{"formula": "C3H5N5", "sg": "#14", "xc": "r²SCAN+rVV10", "effective hole mass parallel to b [mₑ]": 2.8, "hole effective mass at 11 degrees from the crystallographic c direction [mₑ]": 13, "effective hole mass along a direction tilted 11° from the normal to the b–c plane [mₑ]": 39}
{"formula": "Na3TlIn2Br6", "sg": "#12", "xc": "r²SCAN+rVV10", "hole eff. mass (19° from [10−1]) [mₑ]": 0.40, "hole eff. mass (23° from [101]) [mₑ]": 2.1, "effective hole mass parallel to b [mₑ]": 3.2}
{"formula": "bertrandite Be4Si2O7(OH)2", "xc": "r²SCAN", "hole effective mass along [100] [mₑ]": 2.2, "hole effective mass along [001] [mₑ]": 4.8}
{"formula": "clinopyroxene SrMnGe2O6", "xc": "r²SCAN+U", "hole effective mass along [001] [mₑ]": 5.6}
{"formula": "C14H18Ag2Br4N2", "sg": "#14", "xc": "r²SCAN+rVV10", "hole effective mass at 7 degrees from the crystallographic c direction [mₑ]": 7.8, "effective hole mass along a direction tilted 7° from the normal to the b–c plane [mₑ]": 38, "effective hole mass parallel to b [mₑ]": 50}
{"formula": "TlPdF4", "sg": "C2/c", "xc": "r²SCAN", "hole effective mass at 16° from the c* axis [mₑ]": 2.8, "hole band mass in a direction inclined at 16° to [100] [mₑ]": 5.1, "effective hole mass parallel to b [mₑ]": 6.3}
{"formula": "Ca2MnAsO6", "sg": "#11", "xc": "r²SCAN+U", "hole eff. mass (8° from [10−1]) [mₑ]": 3.6, "hole eff. mass (8° from [101]) [mₑ]": 8.7, "effective hole mass parallel to b [mₑ]": 13}
{"formula": "CrPaGe2O8", "sg": "I-4m2", "xc": "r²SCAN+U", "ab-plane hole mass [mₑ]": 3.5, "hole effective mass along [001] [mₑ]": 4.1}
{"formula": "K2BaHg2Se4", "sg": "#12", "xc": "r²SCAN+rVV10", "hole effective mass along [001] [mₑ]": 0.63, "effective hole mass parallel to b [mₑ]": 0.93, "m_h* (⊥ bc plane) [mₑ]": 9.0}
{"formula": "LiTlHfF6", "sg": "#163", "xc": "r²SCAN", "ab-plane hole mass [mₑ]": 3.0, "hole effective mass along [001] [mₑ]": 0.95}
{"formula": "Mn3(SeO3)4", "sg": "P-1", "xc": "r²SCAN+U+rVV10", "hole eff. mass (2° from [1−11]) [mₑ]": 3.5, "hole effective mass m_h* at 13° from [010] [mₑ]": 10, "hole eff. mass (22° from [1−1−1]) [mₑ]": 25}
{"formula": "C10H10O4", "sg": "#2", "xc": "r²SCAN+rVV10", "hole effective mass at 19 degrees from the crystallographic c direction [mₑ]": 2.9, "effective hole mass at 20 degrees from the direction perpendicular to the a–c plane [mₑ]": 16, "effective hole mass along a direction tilted 5° from the normal to the b–c plane [mₑ]": 22}
{"formula": "CdFeI4", "sg": "#82", "xc": "r²SCAN+U+rVV10", "ab-plane hole mass [mₑ]": 2.5, "hole effective mass along [001] [mₑ]": 2.8}
{"formula": "KNaThCl6", "sg": "P-31c", "xc": "r²SCAN+rVV10", "ab-plane hole mass [mₑ]": 30, "hole effective mass along [001] [mₑ]": 8.1}
{"formula": "Cs2Cu3NiF10", "sg": "#2", "xc": "r²SCAN+U", "hole eff. mass (20° from [110]) [mₑ]": 2.9, "hole effective mass m_h* at 17° from [010] [mₑ]": 14}
{"formula": "Ruddlesden–Popper SrLa2Fe2O7", "sg": "#139", "xc": "r²SCAN+U", "ab-plane hole mass [mₑ]": 0.69}
{"formula": "Sr3Ca2Bi4", "sg": "#14", "xc": "r²SCAN+rVV10", "hole band mass in a direction inclined at 10° to [100] [mₑ]": 0.31, "hole effective mass at 10° from the c* axis [mₑ]": 0.92, "effective hole mass parallel to b [mₑ]": 1.3}
{"formula": "KLaGeS4", "sg": "#4", "xc": "r²SCAN+rVV10", "effective hole mass parallel to b [mₑ]": 0.29, "hole band mass in a direction inclined at 3° to [100] [mₑ]": 3.8, "hole effective mass at 3° from the c* axis [mₑ]": 27}
{"formula": "Cs4UBr7", "sg": "#12", "xc": "r²SCAN+U", "effective hole mass parallel to b [mₑ]": 11}
{"formula": "Ba2EuCl7", "sg": "P21/c", "xc": "r²SCAN+rVV10", "effective hole mass along a direction tilted 2° from the normal to the b–c plane [mₑ]": 8.1}
{"formula": "KLaP4O12", "sg": "#4", "xc": "r²SCAN", "effective hole mass parallel to b [mₑ]": 3.3, "hole eff. mass (3° from [10−1]) [mₑ]": 6.4, "hole eff. mass (9° from [101]) [mₑ]": 26}
{"formula": "RbYCuBr6", "sg": "#1", "xc": "r²SCAN+rVV10", "hole effective mass m_h* at 10° from [010] [mₑ]": 6.1, "hole effective mass at 14 degrees from the crystallographic c direction [mₑ]": 16, "effective hole mass along a direction tilted 17° from the normal to the b–c plane [mₑ]": 27}
{"formula": "Sm2ZrS5", "sg": "#62", "xc": "r²SCAN", "hole effective mass along [001] [mₑ]": 0.48, "effective hole mass parallel to b [mₑ]": 0.73, "hole effective mass along [100] [mₑ]": 0.98}
{"formula": "Cs2PtCl4F2", "sg": "#139", "xc": "r²SCAN+rVV10", "ab-plane hole mass [mₑ]": 2.0}